First-principles data

a trigonal AlMo$_3$Si$_2$ON$_8$H$_3$(10-14) slab (P3m1, no. 156) was studied in r²SCAN+D4 (remark: may be polar), where its surface formation energy equals 2.88 J m-2.
Within r2SCAN, monoclinic Ca$_5$O$_4$Te (P2$_1$/m, no. 11) is found to have an average volume per atom of 18.7 Å3/atom.
a tetragonal Cs$_2$CuPdI$_5$(102) slab (P4/mmm, no. 123) was studied in r2SCAN (remark: perhaps lowered by a distortion), where its surface formation energy equals 0.08 J m-2.
Within r²SCAN+rVV10, orthorhombic Ta$_3$WS$_8$ (Ama2, no. 40) (remark: the magnetic order is undecided) is found to have a total magnetic moment per atom of 0.00 Bohr magnetons per atom.
triclinic HgAu$_7$TcSb$_7$F$_{48}$ (P1, no. 1) was studied in r²SCAN+rVV10, where its shear modulus G equals 7 GPa and its Young modulus equals 20 GPa.
Within r2SCAN, hexagonal Mo$_5$As$_2$P$_4$ (P-6m2, no. 187) is found to have a density ρ of 7.34 g cm⁻³, a formation energy with respect to competing phases of 33 meV atom⁻¹, a cohesive energy per atom of 4.87 eV atom⁻¹ and a density of states at the Fermi energy of 0.37 per eV per atom.
orthorhombic NaLiF$_2$ (Pnma, no. 62) was studied in r2SCAN, where its shear modulus G equals 33 GPa and its Young modulus equals 83 GPa.
Within r2SCAN, cubic Y$_6$Ti$_{17}$O$_{43}$ (F-43m, no. 216) is found to have a shear modulus G of 66 GPa and a Young modulus of 175 GPa.
orthorhombic BaSrWO$_5$ (Pnma, no. 62) was studied in r2SCAN, where its density ρ equals 7.04 g cm⁻³, its formation energy with respect to competing phases equals 6 meV atom⁻¹ and its cohesive energy per atom equals 6.20 eV atom⁻¹.
Within HSE06, MgNa2SiTe4 (I-4, tetragonal) is found to have a calculated direct band gap of 2.84 eV, a calculated band-gap energy (incl. SOC) of 2.44 eV, a density ρ of 3.63 g cm⁻³ and a formation energy with respect to competing phases of 38 meV atom⁻¹.
Within r²SCAN+rVV10, a rhombohedral TlNb$_3$O$_6$(0001) slab (R-3, no. 148) is found to have a surface formation energy of 0.28 J m-2.
an orthorhombic CaAl$_2$S$_4$(110) slab (Fddd, no. 70) was studied in r2SCAN, where its surface formation energy equals 0.47 J m-2.